At the DFT (r2SCAN) level, Sr substituting for Ca in Ca2RhAgN (P4/mmm) (1 in 12) shows a D(E) averaged from about 0.4 eV below to about 0.4 eV above EF of 0.358 states/eV per atom. According to DFT (r2SCAN), TiScGe (P4/nmm) has an average volume per atom of 18.6 Å3/atom. At the DFT (r2SCAN) level, the (110) facet of GaNi2Zr2Sb (I-42d) (8.4 Å film) shows a ⟨dNN⟩ of 2.493 Å, a z_max − z_min of the slab's atomic positions of 6.834 Å and a shortest interatomic distance of 2.456 Å. According to DFT (r2SCAN), V_N^{0} (next to 1 Ge and 3 Si) in Sn2GeSi3N8 (R3m) (28-atom cell, from the pure elements) has an E_f of 3.41 eV. According to r²SCANh, Hg2Zn5Cd3S2Te8 (P1) (remark: doubtful: it includes the strain energy of another functional's geometry) has an excess enthalpy over a mechanical mixture of I-4 HgZn4STe4 and I-4 HgCd4STe4 of 3.739 meV/atom. At the DFT (r2SCAN) level, Pt2Rh3Ru2 (C2/m) shows a mean interatomic distance between ruthenium and its 12 nearest neighbouring atoms of 2.700 Å. At the BEEF-vdW level, Ti2CaO4 (Cmcm) shows an E_f of -3.01 eV per atom. According to MS0, Ta2Pd (Fmmm) (remark: doubtful: it includes the strain energy of another functional's geometry) has an E_f of -0.27 eV per atom. According to DFT (r2SCAN), H_i^{0} in Zn5Cd2S7 (R3m) (42-atom cell) has a maximum host-atom displacement of 0.512 Å. According to DFT (PBEsol), V_Pd^{0} (next to 4 Co, 4 Fe and 4 Pd) in Pd3Co3Fe2 (P-4m2) (32-atom cell, from the pure elements) has an E_f of 2.00 eV. According to B3LYP, Er substituting for In in InN (F-43m) (1 in 16) has a theoretical largest gap near EF of 1.204 eV, a theoretical electronic gap between occupied and empty levels of 1.204 eV, a total magnetization of the cell of 3 Bohr magnetons and a maximum site-projected spin moment of 2.970 Bohr magnetons. In experiments on undoped InN (zincblende, F-43m), the band gap is 0.61 eV (direct). According to HSE06+D3(BJ), an ultrathin sheet of InBi3Sb2Te9 (Cm) (1 layer) has a theoretical band-gap energy of 1.04 eV. At the DFT (r2SCAN) level, the (100) facet of InPtRhHf (I-4m2) (8.4 Å film) shows a D(E) averaged from about 0.2 eV below to about 0.2 eV above EF of 0.567 states/eV per atom. At the DFT (PBEsol) level, the (100) facet of Ag2GeS3 (Imm2) (7.6 Å film) shows a specific surface energy of 0.25 J m-2. At the DFT (r2SCAN) level, WTi3O8 (P2) shows a D(E) averaged from about 0.4 eV below to about 0.4 eV above EF of 0.411 states/eV per atom, a spin polarization near the Fermi level of 70.07 %, a maximum site-projected spin moment of 0.970 Bohr magnetons and an excess enthalpy over a mechanical mixture of Pbcn WO2 and Pbcn TiO2 of 43.05 meV/atom. At the hybrid DFT (HSE06) level, Y4N3 (I4/mmm) shows a theoretical band-gap energy of 0.00 eV.